Crystal; Space group; System; Method; Remark; Substitutional energy [eV]
Ta2N; P-31m; Na substituting for Ta, 1 in 18; r²SCAN+SOC; doubtful: it includes the strain energy of another functional's geometry; 2.3